DFT results

We ran r2SCAN on Rh substituting for Be in BeO in P42/mnm (1 in 16) (remark: doubtful: two programs disagree under PBEsol) and found that its highest spin moment of any atom is 2.156 Bohr magnetons. When a (100)-oriented tetragonal Cr2O6Re surface in P4_2/mnm (6.7 Å thick layer) is calculated with PBEsol, the highest spin moment of any atom is 2.333 Bohr magnetons. We ran HSE06 on L12 Pd3V and found that its highest spin moment of any atom is 2.213 Bohr magnetons. When rhombohedral F6IrZn in R-3 is calculated with r2SCAN, the highest spin moment of any atom is 0.602 Bohr magnetons. We ran PBEsol on Li replacing Pd (Li_Pd) in tetragonal Pd2PrSi2 in I4/mmm (25% Li substitution) (remark: not the ground state) and found that its highest spin moment of any atom is 1.942 Bohr magnetons. We ran HISS on a 2D form of monoclinic F6FeY in C2/m (1 monolayer) and found that its highest spin moment of any atom is 4.326 Bohr magnetons. When the neutral Pt vacancy (V_Pt) in orthorhombic FeMn2Ni7Pt2 in Cmmm (simulation box of 24 atoms) is calculated with HSE06, the highest spin moment of any atom is 4.104 Bohr magnetons. When Na2NiGaF7 in Imma is calculated with WC (remark: not the ground state), the highest spin moment of any atom is 1.668 Bohr magnetons. When SrNi4O8 in R-3m is calculated with vdW-DF2, the highest spin moment of any atom is 1.159 Bohr magnetons. When monoclinic NaO8S2Tm in P2_1/m is calculated with HISS, the highest spin moment of any atom is 1.978 Bohr magnetons. We ran r2SCAN on a (11-20)-oriented rhombohedral AgCu3Ni surface in R3m (3.9 Å thick layer) and found that its highest spin moment of any atom is 0.795 Bohr magnetons. We ran PBEsol on Nb replacing Co (Nb_Co) in delafossite CoO2Pt (1 in every 7 substituted) and found that its highest spin moment of any atom is 0.234 Bohr magnetons. We ran HISS on a (110)-oriented tetragonal MoO4Zr surface in I4_1/amd (8.8 Å thick layer) and found that its highest spin moment of any atom is 1.464 Bohr magnetons. We ran rVV10 on Cr substituting for Ge in orthorhombic CuGeO3 in Pmma (1 in 6) (remark: not the ground state) and found that its highest spin moment of any atom is 1.171 Bohr magnetons. We ran rVV10 on monoclinic Cr4MoS4Se8W in Cm (remark: doubtful) and found that its highest spin moment of any atom is 0.794 Bohr magnetons. We ran HLE16 on rhombohedral Ba2O6ReSr in R-3 and found that its highest spin moment of any atom is 0.833 Bohr magnetons. When Ga replacing Sn (Ga_Sn) in monoclinic Nb2O7Sn2 in C2/m (25% Ga substitution) is calculated with LDA (remark: doubtful: differences from other cells or methods may come from unequal k-meshes, smearings or other settings), the highest spin moment of any atom is 0.357 Bohr magnetons. We ran r2SCAN on Y2MnSnO6 in R3 and found that its highest spin moment of any atom is 4.127 Bohr magnetons. We ran BLYP on rhombohedral HgMnO3 in R-3 and found that its highest spin moment of any atom is 2.340 Bohr magnetons. When monoclinic LiO2Pr in P2_1/c is calculated with HLE17, the highest spin moment of any atom is 1.981 Bohr magnetons. We ran r2SCAN on a (010)-oriented orthorhombic BiIn2IrO8 surface in Cmmm (10.4 Å thick layer) (remark: not the ground state) and found that its highest spin moment of any atom is 0.917 Bohr magnetons. When NaTl3Cu4Te2O12 in C2/m is calculated with AK13 (remark: not the ground state), the highest spin moment of any atom is 0.624 Bohr magnetons. When vanadium replacing Sr in antiferrodistortive strontium titanium trioxide (1 in every 8 substituted) is calculated with HSE06 (remark: doubtful: differences from other cells or methods may come from unequal k-meshes, smearings or other settings), the highest spin moment of any atom is 2.519 Bohr magnetons. We ran TASK on K2PuCl6 in C2/m and found that its highest spin moment of any atom is 4.476 Bohr magnetons.